Calculated properties

Q: What does HSE06 (relaxed in HSE06) give for an O vacancy holding one H in amorphous In-Si oxide (In:Si = 14:1) (mean over sites, Fermi level at the conduction band minimum, against ½O2 and ½H2) (remark: a learned potential made the glass; not checked against measurements; some of its traps are shallow in r2SCAN, and may ionise in a larger cell; at some sites another trap is over 1 eV lower)?
A: The ΔE$_f$ (charge -1) is 4.85 eV.

Q: What does r2SCAN give for an O atom (bonded to 4 Zn; 3.83 Å from the defect) at interstitial H (charge -1; as a hydroxyl; nearest metals Zn at 2.3 Å, Zn at 2.5 Å, Zn at 2.8 Å, Zn at 3.0 Å and Zn at 3.4 Å) in amorphous Ga-Zn mixed oxide with a molar Ga-to-Zn ratio of 1:5 (remark: not checked against measurements; a learned potential made the glass; metals trap two of the electrons, and in HSE06 such forms are almost never as stable as charge +1; includes a lasting rearrangement of the glass; without the cell's charged background, about 0.2 eV higher per unit of positive charge; with the core hole its sign may differ)?
A: The O 1s binding energy shift without final-state effects, relative to the O average in the defect-free film is 0.15 eV and the initial-state O 1s core-level shift (CLS) from the same atom's binding energy in the pristine structure is -0.19 eV.

Q: What does rev-vdW-DF2 give for scission of surface-bound CH$_3$OH into surface-bound CH$_3$ and OH on Ir(211) predosed with F to 12.8 atoms/nm² (supercell area of 1.09 nm²) (remark: this method missed its lab check on clean surfaces' barriers; the layer rearranges into a higher form than its reference, and a lower one may exist; the barrier may be far too high, as the path may not begin at the reactant's lowest pose)?
A: The reverse barrier height, E$_b$,rev, from products at infinite separation on the surface is 0.99 eV.

Q: What does r²SCAN ΔSCF on r²SCAN+rVV10 geometries give for an F atom (bonded to Al of the surface; the higher in binding energy of 2 such) of reacted MoF6 (split into F4Mo (on Al and N) and 2 × F (on Al)) on bare AlN(10$\bar{1}$0) surface (surface concentration Γ = 1.08 nm⁻²) (remark: not checked against measurements; other products may be lower)?
A: The F 1s BE shift (reference: F attached to Mo in MoF$_6$ vapor) is -3.92 eV, the initial-state term of ΔE$_B$(F 1s) relative to F attached to Mo in MoF$_6$ gas is -3.69 eV and the F 1s core-level shift minus its initial-state part, relative to F bonded to Mo in gas-phase MoF$_6$ is -0.23 eV.